Calculated properties

Q: What does r2SCAN+rVV10 give for a shorted capacitor of tetragonal (P4mm) KNbO3 (001) between Au(001) electrodes (16 cation planes thick, ending in NbO2 below and KO above, fcc Au strained to fit the film, abrupt single-domain model, polarized toward the top interface, reached by spontaneous reversal from the opposite polarity, planes counted from the interface that the polarization points away from) (remark: not checked against measurements)?
A: The g(E$_F$) for cation layer 1 is 0.024 per eV per cation, the g(E$_F$) for cation layer 2 is 0.00099 per eV per cation, the g(E$_F$) for cation layer 3 is 0.0022 per eV per cation, the g(E$_F$) for cation layer 4 is 1.7e-05 per eV per cation, the g(E$_F$) for cation layer 5 is 0.00016 per eV per cation and the g(E$_F$) for cation layer 6 is 7.3e-07 per eV per cation.

Q: What does r2SCAN+rVV10 give for a shorted capacitor of wurtzite AlN (0001) between Al(111) electrodes (8 cation planes thick, fcc Al strained to fit the film, abrupt single-domain model, polarized from bottom to top, with one N vacancy in the layer of cation plane 7 from the bottom, one per 58 Å², neutral cell, planes counted from the interface that the polarization points away from) (remark: not checked against measurements; an electrode reconstructed)?
A: The g(E$_F$) for cation layer 1 is 0.0036 per eV per cation, the g(E$_F$) for cation layer 2 is 0.00033 per eV per cation, the g(E$_F$) for cation layer 3 is 3.4e-05 per eV per cation, the g(E$_F$) for cation layer 4 is 1.2e-05 per eV per cation, the g(E$_F$) for cation layer 5 is 0.00010 per eV per cation and the g(E$_F$) for cation layer 6 is 0.00061 per eV per cation.

Task: estimate the r2SCAN+rVV10 result for an orthorhombic (Pca2_1) Hf$_{0.5}$Zr$_{0.5}$O$_2$(001) ferroelectric capacitor with Ti-terminated TiN(111) electrodes at zero bias (8 cation planes thick, ordered alloy, rock-salt TiN strained to fit the film, abrupt single-domain model, polarization counted from cubic fluorite, with Pt in place of the metal of the electrode's first plane at its top interface, polarized toward the top interface, planes counted from the interface that the polarization points away from) (remark: not checked against measurements; an electrode reconstructed).
Answer: g(E$_F$) for cation layer 1 0.19 per eV per cation, g(E$_F$) for cation layer 2 0.0069 per eV per cation, g(E$_F$) for cation layer 3 0.00058 per eV per cation, g(E$_F$) for cation layer 4 4.8e-05 per eV per cation, g(E$_F$) for cation layer 5 8.3e-06 per eV per cation and g(E$_F$) for cation layer 6 7.1e-05 per eV per cation

Task: estimate the r2SCAN+rVV10 result for a ferroelectric o-phase (Pca21) HfO$_2$ (001) layer between two grounded Ir (110) contacts (8 cation planes thick, fcc Ir strained to fit the film, abrupt single-domain model, polarization counted from cubic fluorite, polarized from bottom to top, with one O moved from the film's outermost layer into the electrode at the bottom interface, one per 79 Å², neutral cell, planes counted from the interface that the polarization points away from) (remark: not checked against measurements).
Answer: g(E$_F$) for cation layer 1 0.057 per eV per cation, g(E$_F$) for cation layer 2 0.0039 per eV per cation, g(E$_F$) for cation layer 3 0.00023 per eV per cation, g(E$_F$) for cation layer 4 1.6e-05 per eV per cation, g(E$_F$) for cation layer 5 3.4e-05 per eV per cation and g(E$_F$) for cation layer 6 0.00042 per eV per cation

Q: What does r2SCAN+rVV10 give for a shorted capacitor of wurtzite Al0.67Sc0.33N (0001) between Ti-ended TiN(111) electrodes (8 cation planes thick, ordered alloy with zigzag chains of the rarer cation, rock-salt TiN strained to fit the film, abrupt single-domain model, polarized from bottom to top, with one N vacancy in the outermost layer at the bottom interface, one per 55 Å², neutral cell, planes counted from the interface that the polarization points away from) (remark: not checked against measurements; the electrode is strained by up to 5.6%)?
A: The g(E$_F$) for cation layer 1 is 0.082 per eV per cation, the g(E$_F$) for cation layer 2 is 0.011 per eV per cation, the g(E$_F$) for cation layer 3 is 0.0015 per eV per cation, the g(E$_F$) for cation layer 4 is 0.00023 per eV per cation, the g(E$_F$) for cation layer 5 is 0.00021 per eV per cation and the g(E$_F$) for cation layer 6 is 0.00093 per eV per cation.

Task: estimate the r2SCAN+rVV10 result for a hexagonal wurtzite Al$_{0.86}$B$_{0.14}$N(0001) slab between the Nb-terminated (111) surfaces of two NbN electrodes shorted together (8 cation planes, ordered alloy with zigzag minority-cation chains, rock-salt NbN in-plane strained to the film, monodomain, layers counted from the interface that P points away from) (remark: not checked against measurements; an electrode reconstructed; an interface reacted).
Answer: g(E$_F$) for cation layer 1 0.011 per eV per cation, g(E$_F$) for cation layer 2 0.0010 per eV per cation, g(E$_F$) for cation layer 3 0.00010 per eV per cation, g(E$_F$) for cation layer 4 1.4e-05 per eV per cation, g(E$_F$) for cation layer 5 2.8e-05 per eV per cation and g(E$_F$) for cation layer 6 0.00026 per eV per cation

Q: What does r2SCAN+rVV10 give for the Rh(110)/Hf$_{0.5}$Zr$_{0.5}$O$_2$(100)/Rh(110) heterostructure in short circuit with Hf$_{0.5}$Zr$_{0.5}$O$_2$ in the P42/nmc phase (8 cation planes thick, ordered alloy, clamped to the polar phase's lattice, pseudocubic indices, fourfold axis in the plane along the polar phase's long axis, fcc Rh strained to fit the film, abrupt single-domain model, planes counted from an interface, mean of both sides) (remark: not checked against measurements; the film didn't stay uniform, so its phase and any polarization are only the starting ones)?
A: The g(E$_F$) for cation layer 1 is 0.0815 per eV per cation, the g(E$_F$) for cation layer 2 is 0.00465 per eV per cation, the g(E$_F$) for cation layer 3 is 0.00040 per eV per cation and the g(E$_F$) for cation layer 4 is 3.2e-05 per eV per cation.

Q: What does r2SCAN+rVV10 give for a SrO-terminated SrVO$_3$(001) top electrode / P4mm BaTiO$_3$(001) / SrO-terminated SrRuO$_3$(001) bottom electrode stack in short circuit (17 cation planes thick, ending in TiO2, cubic perovskite SrRuO3 and cubic perovskite SrVO3 strained to fit the film, abrupt single-domain model, polarized away from the top interface, planes counted from the interface that the polarization points away from) (remark: not checked against measurements)?
A: The g(E$_F$) for cation layer 1 is 0.0069 per eV per cation, the g(E$_F$) for cation layer 2 is 0.00013 per eV per cation, the g(E$_F$) for cation layer 3 is 0.00032 per eV per cation, the g(E$_F$) for cation layer 4 is 4.8e-06 per eV per cation, the g(E$_F$) for cation layer 5 is 1.9e-05 per eV per cation and the g(E$_F$) for cation layer 6 is 2.5e-07 per eV per cation.

Task: estimate the r2SCAN+rVV10 result for a shorted capacitor of wurtzite Al0.67Sc0.33N (0001) on Pt(111) and under Ti(0001) (8 cation planes thick, ordered alloy with zigzag chains of the rarer cation, fcc Pt and hcp Ti strained to fit the film, single domain, polarized away from the top interface, planes counted from the interface that the polarization points away from) (remark: not checked against measurements; an electrode reconstructed; an interface reacted).
Answer: g(E$_F$) for cation layer 1 0.097 per eV per cation, g(E$_F$) for cation layer 2 0.0076 per eV per cation, g(E$_F$) for cation layer 3 0.00070 per eV per cation, g(E$_F$) for cation layer 4 0.00013 per eV per cation, g(E$_F$) for cation layer 5 0.00026 per eV per cation and g(E$_F$) for cation layer 6 0.00067 per eV per cation

Task: estimate the r2SCAN+rVV10 result for a PbZr$_{0.5}$Ti$_{0.5}$O$_3$(001) thin-film capacitor (polar tetragonal P4mm phase) with Co-terminated CoAl(001) electrodes at zero bias (short circuit) (17 cation planes thick, ending in (Zr,Ti)O2, ordered alloy, CsCl-type CoAl strained to fit the film, abrupt single-domain model, planes counted from the interface that the polarization points away from) (remark: not checked against measurements).
Answer: g(E$_F$) for cation layer 1 0.061 per eV per cation, g(E$_F$) for cation layer 2 0.0087 per eV per cation, g(E$_F$) for cation layer 3 0.0030 per eV per cation, g(E$_F$) for cation layer 4 0.00022 per eV per cation, g(E$_F$) for cation layer 5 8.2e-05 per eV per cation and g(E$_F$) for cation layer 6 6.5e-06 per eV per cation

Q: What does r2SCAN+rVV10 give for a shorted capacitor of tetragonal (P4mm) BaTiO3 (001) on SrO-ended SrRuO3(001) and under SrO-ended SrMoO3(001) (17 cation planes thick, ending in TiO2, cubic perovskite SrRuO3 and cubic perovskite SrMoO3 strained to fit the film, abrupt single-domain model, polarized away from the top interface, planes counted from the interface that the polarization points away from) (remark: not checked against measurements)?
A: The g(E$_F$) for cation layer 1 is 0.075 per eV per cation, the g(E$_F$) for cation layer 2 is 0.0011 per eV per cation, the g(E$_F$) for cation layer 3 is 0.0040 per eV per cation, the g(E$_F$) for cation layer 4 is 4.8e-05 per eV per cation, the g(E$_F$) for cation layer 5 is 0.00025 per eV per cation and the g(E$_F$) for cation layer 6 is 2.9e-06 per eV per cation.

Q: What does r2SCAN+rVV10 give for a ferroelectric o-phase (Pca21) Hf$_{0.5}$Zr$_{0.5}$O$_2$ (001) layer between two grounded W (110) contacts (8 cation layers thick, ordered cation sublattice, bcc W matched to the film's in-plane cell, single-domain model with abrupt interfaces, polarization taken relative to cubic fluorite, polarization pointing upward, one added O between cation layers 7 and 8 from the bottom, 1 O per 79 Å², neutral supercell, layer indices from the interface at the tail of P) (remark: not checked against measurements)?
A: The g(E$_F$) for cation layer 1 is 0.10 per eV per cation, the g(E$_F$) for cation layer 2 is 0.0052 per eV per cation, the g(E$_F$) for cation layer 3 is 0.00027 per eV per cation, the g(E$_F$) for cation layer 4 is 2.1e-05 per eV per cation, the g(E$_F$) for cation layer 5 is 4.8e-05 per eV per cation and the g(E$_F$) for cation layer 6 is 0.00057 per eV per cation.

Q: What does r2SCAN+rVV10 give for a shorted capacitor of polar (Pca21) Hf0.5Zr0.5O2 (111) between Pt(111) electrodes (6 cation planes thick, ordered alloy, fcc Pt strained to fit the film, abrupt single-domain model, polarization counted from cubic fluorite, with 1/2 O added and 1/2 H added for each outermost cation at its top interface, polarized toward the top interface, planes counted from the interface that the polarization points away from) (remark: not checked against measurements; an electrode reconstructed)?
A: The g(E$_F$) for cation layer 1 is 0.028 per eV per cation, the g(E$_F$) for cation layer 2 is 0.0019 per eV per cation, the g(E$_F$) for cation layer 3 is 9.8e-05 per eV per cation, the g(E$_F$) for cation layer 4 is 8.1e-05 per eV per cation, the g(E$_F$) for cation layer 5 is 0.0017 per eV per cation and the g(E$_F$) for cation layer 6 is 0.024 per eV per cation.

Task: estimate the r2SCAN+rVV10 result for a hexagonal wurtzite GaN(0001) slab between the N-terminated (111) surfaces of two VN electrodes shorted together (d = 8 cation planes, B1-phase VN strained to be commensurate with the film, one domain, abrupt junctions, P pointing toward higher plane numbers) (remark: not checked against measurements; an electrode reconstructed).
Answer: g(E$_F$) for cation layer 1 0.0088 per eV per cation, g(E$_F$) for cation layer 2 0.00072 per eV per cation, g(E$_F$) for cation layer 3 0.00012 per eV per cation, g(E$_F$) for cation layer 4 4.8e-05 per eV per cation, g(E$_F$) for cation layer 5 0.00014 per eV per cation and g(E$_F$) for cation layer 6 0.00060 per eV per cation

Task: estimate the r2SCAN+rVV10 result for a shorted capacitor of wurtzite Al0.67Sc0.33N (0001) between W(110) electrodes (8 cation planes thick, ordered alloy with zigzag chains of the rarer cation, bcc W strained to fit the film, abrupt single-domain model, with 1/3 N removed for each outermost cation at its top interface, polarized away from the top interface, planes counted from the interface that the polarization points away from) (remark: not checked against measurements).
Answer: g(E$_F$) for cation layer 1 0.076 per eV per cation, g(E$_F$) for cation layer 2 0.0078 per eV per cation, g(E$_F$) for cation layer 3 0.0011 per eV per cation, g(E$_F$) for cation layer 4 0.00016 per eV per cation, g(E$_F$) for cation layer 5 0.00026 per eV per cation and g(E$_F$) for cation layer 6 0.0013 per eV per cation

Task: estimate the r2SCAN+rVV10 result for a shorted capacitor of polar (Pca21) Hf0.5Zr0.5O2 (001) between Mo(110) electrodes (8 cation planes thick, ordered alloy, bcc Mo strained to fit the film, abrupt single-domain model, polarization counted from cubic fluorite, polarized from bottom to top, with one added O atom between cation planes 1 and 2 from the bottom, one per 79 Å², neutral cell, planes counted from the interface that the polarization points away from) (remark: not checked against measurements; the defect may be spread over several sites).
Answer: g(E$_F$) for cation layer 1 0.072 per eV per cation, g(E$_F$) for cation layer 2 0.0040 per eV per cation, g(E$_F$) for cation layer 3 0.00019 per eV per cation, g(E$_F$) for cation layer 4 1.8e-05 per eV per cation, g(E$_F$) for cation layer 5 4.6e-05 per eV per cation and g(E$_F$) for cation layer 6 0.00064 per eV per cation